| Crystal | Space group | System | Functional | Remark | Result |
|---|---|---|---|---|---|
| MgSi | Pnma | - | PBEsol | - | electron-phonon coupling constant λ 0.519; electrons' mean free path at 300 K 5.726 nm |
| trigonal SrZn$_{2}$P$_{2}$ | P-3m1 | - | PBEsol | - | elastic constant C33 131.4 GPa; elastic constant C44 34.43 GPa; Poisson's ratio (Hill average) 0.241; longitudinal speed of sound in a polycrystal 5.281 km/s; transverse speed of sound in a polycrystal 3.085 km/s; elastic Debye temperature 375.6 K |
| monoclinic KAgO$_{2}$ | C2/c | - | PBEsol | - | static dielectric constant 6.4 |
| cubic Cs$_{2}$KIrBr$_{6}$ | Fm-3m | - | AM05 | - | volume 35.8 Å³ per atom |
| cubic TiNbMo$_{4}$ | F-43m | - | HSE06 | - | density of states within about 0.2 eV of the Fermi level 0.482 states/eV per atom |
| monoclinic Al$_{2}$SiGeTe$_{6}$ | Cm | - | evGW@r²SCAN | - | computed band gap 1.92 eV |
| orthorhombic Hf$_{2}$SiGeO$_{8}$ | C222 | - | r²SCAN | doubtful | hole mass (harmonic mean over directions) 4.916 m_e |
| M'-LuTaO4 | P2/c | -1.2% biaxial strain in the (100) plane | DD-RSH-CAM | - | computed band gap 6.87 eV |
| InGeCrF6 | P3 | - | rVV10 | doubtful | hole mass (harmonic mean over directions) 4.406 m_e |
| TiZn3 | P63/mmc | - | PBEsol | - | resistivity from phonons at 300 K (in the basal plane) 31.76 μΩ cm; resistivity from phonons at 300 K (along c) 33.59 μΩ cm; electron-phonon coupling constant λ 0.415; electrons' mean free path at 300 K 5.932 nm |
| Ir3In2Al | P4/mmm | +3.6% biaxial strain in the (001) plane | r²SCAN+SOC | - | density of states within about 0.2 eV of the Fermi level 0.325 states/eV per atom; energy relative to the unstrained cell 27.34 meV/atom; mean in-plane stress, positive in tension 6.697 GPa |
| Ba2IrZnO6 | Fm-3m | - | PBEsol | not the ground state; without LO-TO splitting | highest zone-center phonon frequency 729 cm⁻¹ |
| tetragonal ordered TiGa$_{0.2}$Al$_{0.8}$ | P4/mmm | - | PBEsol | - | elastic constant C33 183.3 GPa; elastic constant C44 119.2 GPa; Poisson's ratio (Hill average) 0.250; longitudinal speed of sound in a polycrystal 7.058 km/s; transverse speed of sound in a polycrystal 4.076 km/s; elastic Debye temperature 538.6 K |
| trigonal TaWMo$_{2}$C$_{4}$ | P3m1 | - | PET-OMat-S (machine-learned potential) | - | shear modulus (Hill average) 214.2 GPa; Young's modulus (Hill average) 530.0 GPa; elastic constant C11 599.4 GPa; elastic constant C12 185.5 GPa; elastic constant C13 174.3 GPa; elastic constant C33 778.1 GPa |
| cubic Ag$_{3}$SO$_{4}$F | P-43m | at 8 GPa | r²SCAN | - | lowest optical phonon at the zone centre (negative if imaginary) -44.45 cm⁻¹ |
| tetragonal CaMg$_{2}$H$_{6}$ | P4/mmm | on the lattice of SrMg2H6 | PBE0 | - | computed band gap 4.22 eV |